With PBE+rVV10L, we obtain for Sn2CO6 (C2) (remark: doubtful: it includes the strain energy of another functional's geometry) an E_form of -1.29 eV/atom.